formula & space group & system & observed & functional & remark & result \\
\hline
L10 NiFe & P4/mmm & +3% uniaxial strain along [100], other dimensions held & - & HSE & without LO-TO splitting & highest phonon wavenumber at q = 0 (without LO–TO splitting) 242 cm-1 \\
HfZrS$_2$Te$_2$ & Cm, No. 8 & - & - & SCAN+rVV10 & - & computed bandgap energy 0.0 eV \\
Mg$_5$CdPt$_4$Au$_2$ & I4/mmm, No. 139 & - & - & DFT-LDA & - & electronic DOS in a window of about ±0.4 eV centered on the Fermi energy 0.244 states/eV per atom \\
Ba$_2$P & I4/mmm, No. 139 & at the lattice parameters of Ba$_2$As & - & PET-MAD-S 1.6 (machine-learned potential) & without LO-TO splitting & highest phonon wavenumber at q = 0 (without LO–TO splitting) 200 cm-1 \\
ZnScGaSeS$_2$Te & P1, No. 1 & - & - & r²SCAN & - & hole effective mass (harmonic mean over directions) 1.002 m0; highest zone-center phonon frequency of the computed cell 349.8 cm-1; excess enthalpy over a mechanical mixture of P1 ZnScGaSe$_3$Te and P1 ZnScGaS$_3$Te -1.016 meV atom⁻¹ \\
Cs3NaAu2AsP & Pm & - & - & r²SCAN & - & crystallographic density D$_x$ 5.132 g/cm3; average nearest-neighbour interatomic distance 2.910 Å; lattice constant a 5.615 Å; b 7.264 Å; cell parameter along the c axis 7.832 Å; interaxial angle β in the conventional cell 111.0 degrees \\
Mo$_2$RuAl$_9$ & P312, No. 149 & - & - & r²SCAN & - & computed bandgap energy 0.0 eV \\
HfCu3 & Pm-3m & on the lattice of VCu3 & - & SevenNet-0 (machine-learned potential) & without LO-TO splitting & highest phonon wavenumber at q = 0 (without LO–TO splitting) 272 cm-1 \\
SnCdSeTe & P6$_3$mc, No. 186 & - & - & r²SCAN+rVV10 & without LO-TO splitting & highest phonon wavenumber at q = 0 (without LO–TO splitting) 196 cm-1 \\
NiCo2Pt & P4/mmm & - & - & r²SCAN+SOC & - & computed bandgap energy 0.0 eV \\
MnLi$_5$ & Cmmm, No. 65 & at the lattice parameters of MnPt$_5$ & - & r²SCAN+rVV10 & - & computed bandgap energy 0.0 eV \\
FeCu2Zn4 & I4/mmm & - & - & PET-OMat-S (machine-learned potential) & - & V/N 14 A^3/atom \\
CsZn4P2As & P4/mmm & - & - & PBEsol+SOC & - & V/N 21 A^3/atom \\
NaTaF6 & Fm-3m & - & - & TM & - & V/N 18 A^3/atom \\
A15 V3Sn & Pm-3n & -1.5% uniaxial strain along [110] & - & PET-MAD-S 1.6 (machine-learned potential) & - & strain energy E$_s$ 1.403 meV atom⁻¹; applied uniaxial stress (σ > 0 for tension) -1.856 GPa \\
Mg$_3$ZnSe$_4$ & P4/mmm, No. 123 & - & - & SevenNet-l3i5 (machine-learned potential) & - & B$_0$ 67 GPa \\
δ-GaSe & P6$_3$mc, No. 186 & [1$\bar{1}$00] axis strained uniaxially by -2% & - & PET-OMat-S+D3(BJ) (machine-learned potential) & - & softest optical mode frequency at q = 0 (negative if unstable) 12.17 cm-1 \\
WRu3Si4 & R3 & - & - & GGA-PBEsol & without LO-TO splitting & highest phonon wavenumber at q = 0 (without LO–TO splitting) 435 cm-1 \\
ZrPtCoAl & F$\bar{4}$3m, No. 216 & - & - & HISS & not the ground state & V/N 16 A^3/atom \\
Rb$_2$TiCl$_4$Br$_2$ & I4/mmm, No. 139 & - & - & PET-OMat-S+D3(BJ) (machine-learned potential) & - & VRH shear modulus G 7.28 GPa; VRH Young's modulus 18.76 GPa; Voigt-Reuss-Hill Poisson ratio ν$_{VRH}$ 0.289; longitudinal sound speed in the polycrystalline material 2.718 km s⁻¹; isotropic aggregate V$_S$ 1.481 km s⁻¹; Debye temperature from elastic constants 160.2 K \\
rock salt ThN & Fm$\bar{3}$m, No. 225 & - & bulk modulus = 175 GPa (NaCl-type, synchrotron XRD) & GGA-PBEsol & - & B$_0$ 193 GPa \\
MgRuCuSi & F-43m & - & - & AM05 & - & computed bandgap energy 0.0 eV \\
MgHgTe2 & I-42d & - & - & GGA-PBEsol & - & hole effective mass (harmonic mean over directions) 0.195 m0; VRH shear modulus G 12.53 GPa; VRH Young's modulus 33.93 GPa; elastic stiffness coefficient c$_{11}$ 48.02 GPa; elastic stiffness coefficient c$_{12}$ 33.28 GPa \\
ZrTi2Se6 & R-3 & +1.5% biaxial strain in the (0001) plane & - & r²SCAN+D3(BJ) & - & softest optical mode frequency at q = 0 (negative if unstable) 69.32 cm-1 \\